Simulation summary

With r²SCAN ΔSCF, we obtain for Na on Cu's site in Cu2O in Pn-3m (charge 0, atom: O with 3 Cu at 1.81 Å and 1 Na at 2.10 Å, 2.1 Å from the defect) (remark: such values missed their lab check) a ΔE_B(O 1s) relative to the perfect crystal of -0.82 eV, an initial-state contribution to the O 1s core-level shift relative to the perfect crystal of -0.90 eV and a core-hole screening component of the oxygen 1s XPS chemical shift vs. the defect-free crystal of 0.08 eV.
Calculations on MoO2Cl2 adsorbed on a full inhibitor layer of butanethiol (bound by BuSH + OH* → C4H9S* + H2O; 4.1 per nm²) on a-WO₃ surface (4.1 OH nm⁻²) representing the native oxide of tungsten (slab cell with a surface area of 1.46 nm²) with optB88-vdW//r²SCAN+rVV10 (remark: not checked against measurements; one patch of a glass that a learned potential made) yield an adsorption energy for molecular (undissociated) adsorption, negative if favourable of -0.86 eV.
Calculations on an adlayer of C₂H₅ on the Al-terminated (110) surface of Al₃Ta (lateral cell area: 1.4 nm²) with RPBE//rev-vdW-DF2 (remark: not checked against measurements; may be far too high, as forms that rebuild the surface were set aside) yield an E_form per adsorbate (mean, 8.6 nm⁻², reference states CH₄(g), H₂(g)) of 2.60 eV.
Calculations on the dissociation of SiH₂I₂* into SiH₂I* and I* on the Si-terminated TiSi(210) surface (lattice parameters b < c < a) with RPBE//rev-vdW-DF2 (remark: not checked against measurements) yield an energy of reaction with all species adsorbed separately of -0.30 eV.
With hybrid DFT (HSE06), we obtain for W on the Al site (W_Al) in sapphire (aluminum oxide) (ground-state configuration in each charge state) (remark: not checked against measurements) a relaxation volume at charge +1, Fermi level at the top of the valence band of 8.8 Å³ and a defect relaxation volume in charge state +1 at E_F = E_CBM of 17.0 Å³.
With r²SCAN-D4//ωB97X-D3(BJ), we obtain for the gas-phase ion-pair formation e⁻ + GaMe3(PH3) → GaMe3⁻ + PH3⁺ + e⁻ (remark: not checked against measurements) a thermochemical reaction threshold ΔE(0 K) of 10.05 eV.
Calculations on Ru on the Hf site (Ru_Hf) in monoclinic hafnia in P2₁/c (charge +1, spin 3/2, about C1 symmetry, nucleus: O with 1 Ru at 2.06 Å and 3 Hf at 2.20 to 2.43 Å, 2.06 Å from the atom with the most spin) with r²SCAN on HSE06 geometries yield a C_Q(¹⁷O) of -3.53 MHz and a net spin within the atom's Voronoi cell of 0.104 electrons.
With PBEsol on r²SCAN geometries, we obtain for Mo on the Ti site (Mo_Ti) in pentatitanium trisilicide (Ti₅Si₃) in P6₃/mcm (lowest-energy inequivalent site, rich limits bounded by the elemental phases or spontaneous vacancy formation, competing compounds not considered) (remark: not checked against measurements) a solution energy of Mo under Ti-rich conditions, relative to bulk Mo of 0.15 eV and a solution energy of Mo under Si-rich conditions, relative to bulk Mo of -1.19 eV.
Calculations on SiH3OC(CH3)(CHC(CH3)(O)) adsorbed on Mo(321) with detailed balance with unit sticking on optB88-vdW//rev-vdW-DF2 (remark: the same calculation in rev-vdW-DF2 missed its lab check on binding energies; a lower, chelated state may have been missed; some starts fell apart, so it may be short-lived) yield a log10(k_des/s⁻¹) at 200 °C of -23.3, a log10(k_des/s⁻¹) at 300 °C of -15.7 and a log10(k_des/s⁻¹) at 400 °C of -10.4.
With DFT (r2SCAN), we obtain for an ordered alloy with In substituting for 1 of 16 Si atoms in silicon (Si) in Fd-3m (F-43m Si₁₅In cell, zero net charge, [111] tensile loading, transverse and shear stresses relaxed) a volume change at 15% tensile strain of 10.0 %, a volume change at 17.5% tensile strain of 11.6 %, a volume change at 18.8% tensile strain of 12.3 % and a volume change at 20% tensile strain of 12.7 %.
Calculations on the reaction Ru(C6H6)(tmm)(g) + 2 CH3OH(g) → Ru(s) + 5 C2H4(g) + 2 CO(g) (tmm: trimethylenemethane) with r²SCAN+rVV10//rev-vdW-DF2 (remark: this method missed its lab check, putting depositions too far uphill) yield a ΔE_rxn (electronic) of 3.04 eV, a reaction Gibbs energy at 200 °C with all gaseous species at partial pressures of 1 bar of -0.54 eV, a reaction Gibbs energy at 300 °C with all gaseous species at partial pressures of 1 bar of -1.20 eV and a reaction Gibbs energy at 400 °C with all gaseous species at partial pressures of 1 bar of -1.85 eV.
With HISS, we obtain for Re on the Zr site (Re_Zr) in m-zirconium dioxide (spin magnetic moments of 2 and 1 μB in charge states -1 and -2, respectively, metastable in charge state -1) (remark: one charge is never the lowest (negative U); the spin is unsure; a lower electronic state was found; the carrier changes its orbital on the way; from an extrapolated curve; such barriers missed their lab check, and real ones can be far lower) a classical activation energy for electron capture at charge -1, from the CC diagram of 0.27 eV.
Calculations on a vacancy of Si in 4H-SiC in P63mc (4H polytype, charge -4, on the Si site with 4 C at 1.88 to 1.89 Å, atom: C with 3 Si at 1.77 Å, 2.1 Å from the defect) with HSE06 ΔSCF on r²SCAN geometries (remark: such values missed their lab check) yield a ΔE_B(C 1s) relative to the same site in the perfect lattice of -3.47 eV and a ΔE_B(C 1s) relative to the perfect-crystal C site average of -3.50 eV.
Calculations on low-density amorphous InGaZnO₄ (5.53 g/cm³) containing one interstitial O₂ molecule (mean over sites next to voids) with DFT (r2SCAN) (remark: a learned potential made the glass; not checked against measurements, and a related check on crystals missed) yield a (0/2-) thermodynamic transition level below the conduction band edge of 0.19 eV, a (0/-) thermodynamic transition level below the conduction band edge of 0.24 eV and a (-/2-) thermodynamic transition level below the conduction band edge of 0.14 eV.
With transition-state theory on r²SCAN+rVV10, we obtain for the reaction O-H* + Ru(EtCp)2 → O-Ru(EtCp)* + EtCpH (Ru(EtCp)2 = bis(ethylcyclopentadienyl)ruthenium) at a full inhibitor layer of butyltrihydroxysilane (bound by Si(nBu)(OH)3 → SiC4H11O3* + H*; 2.8 per nm²), less one molecule per cell, on methylated a-SiO₂ (SiOCH model) with 2.8 Si-CH₃ and 1.4 OH per nm² (10 Pa gas pressure, 1.45 nm² cell) (remark: not checked against measurements; one patch of a glass that a learned potential made; the slab may have a lower form; with estimated vibrations) a base-10 logarithm of the Arrhenius A factor for reaction from the adsorbed precursor state in s⁻¹ at 250 °C of 13.2 and a base-10 logarithm of the unimolecular rate constant from the adsorbed state in s⁻¹ at 250 °C of -12.0.
Calculations on the reaction Ni(acac)2* → Ni(CH3C(O)CC(CH3)O)(acac)* + H* on Al/Ni-terminated NiAl(110) precovered with 21.9 Ni per nm² (1.64 nm² cell, acac: acetylacetonate) with RPBE//rev-vdW-DF2 (remark: the surface itself rearranges; may include the slab's own magnetism; the program warned about an electronic state; it binds differently on the clean surface) yield a transition-state destabilization relative to the clean surface, both energies referenced to the gas (positive = less stable) of -1.11 eV.
Calculations on diffusion of B-site Si via B vacancies in boron nitride (BN) in F-43m (path: the lowest for long-range travel, charge -2) with DFT (r2SCAN) (remark: not checked against measurements) yield a lowest principal value of the elastic dipole difference, saddle point minus orientation-averaged ground state (positive = expansive) of -4.5 eV, an intermediate principal value of the saddle-point elastic dipole tensor relative to the orientation-averaged ground state (positive = expansive) of -3.3 eV and a largest principal value of the saddle-point elastic dipole tensor relative to the orientationally averaged ground-state dipole tensor (positive for lattice expansion) of 14.4 eV.
With CCSD(T)//ωB97X-D3(BJ), we obtain for the gas-phase dissociative ionization e⁻ + CF3I → CF2I⁺ + F + 2 e⁻ a thermochemical reaction threshold ΔE(0 K) of 13.19 eV.
With hybrid DFT (HSE06), we obtain for interstitial Si (Siᵢ) in zincblende Si₀.₅Ge₀.₅ in F-43m (ordered alloy, lowest-energy configuration for each charge state) (remark: not checked against measurements) a relaxation volume in charge state 0 of 14.9 Å³, a (dE_f/dε_∥)_min over orientations, (001) biaxial strain, tension positive, q = 0 of -131 meV/%, a (dE_f/dε_∥)_max over orientations, (001) biaxial strain, tension positive, q = 0 of -87 meV/%, a lowest slope of formation energy vs. tensile strain among defect orientations, uniaxial stress along [110], charge 0 of -114 meV/% and a strain derivative of the defect formation energy for uniaxial stress along [110] (tensile strain positive), charge state 0, maximum over defect orientations of -12 meV/%.
With ωB97X-D3(BJ), we obtain for the reaction Ni(CH₂CHCH₂)₂(g) + SiH₄(g) → Ni(CH₂CHCH₂)(SiH₃)(g) + CH₃CHCH₂(g) a molar reaction entropy Δ_rS at T = 298 K and p = 1 bar of 66.1 J/(mol K) and a ZPE contribution to the enthalpy of reaction of 5.2 kJ mol⁻¹.
Calculations on the aqueous reaction CH3C(O)OOH + GeH2F(GeH3) → CH3COOH + GeH2F(OGeH3) (undissociated molecules at 1 mol/L in pure water, no explicit solvent) with DLPNO-CCSD(T)/CBS//B3LYP-D4 plus ωB97M-V/SMD solvation (remark: checked against only a few measurements) yield a free energy of reaction ΔG_r (T = 25 °C) of -375.4 kJ mol⁻¹.
With PBE0-D3(BJ)//ωB97X-D3(BJ), we obtain for the gas-phase bond fission of InHF₂ yielding InF₂ + H (remark: not checked against measurements) a dissociation energy at 0 K of 2.77 eV.
With DFT (LDA), we obtain for tetragonal (P42/nmc) ZrO₂:Be with Be at a cation-site fraction of 3.12% and compensating V_O at an O-site fraction of 1.56% (on a (111) polar-phase template at +2% epitaxial strain, in its own energetically favored orientation, one Zr₃₁BeO₆₃ quasirandom configuration) (remark: the same calculation in r2SCAN+rVV10 missed its lab check; the tetragonal cell is distorted, and is tetragonal only on average) a mean static k value at fixed strain of 32.3, an out-of-plane static dielectric constant (constant strain, fourfold axis ~55° from the surface normal) of 25.3, a lowest eigenvalue of the clamped static dielectric tensor of 20.9, an intermediate principal value of the clamped static dielectric tensor of 30.3 and an ε_max^S (static, largest principal value) of 45.8.
With binary-encounter-Bethe (BEB) theory on Hartree-Fock orbitals with an ωB97M-V threshold, we obtain for gaseous SnCl4(NMe3) (name: tetrachloro(trimethylamine)tin) (remark: not checked against measurements) a maximum total electron-impact ionization cross section of 25.2 Å² and an E(σ_max) for electron-impact ionization of 72 eV.